HSE06 run on V2Ru5Ir (Amm2, #38) finished: theoretical band gap = 0.0 eV
HSE06 run on zinc-blende ZnS (F-43m) finished: theoretical band gap = 3.2 eV; vs experiment: band gap = 3.6 eV (β, 0 K)